Calculations on Ru2MoGe2Si4 (Cm) with PET-OMAD-S (machine-learned potential) yield an average volume per atom of 14.0 Å^3/atom.
With PBE0@PBE, we obtain for a two-dimensional structure of AuHO2 (remark: doubtful) a conduction band minimum below the vacuum level of 4.23 eV.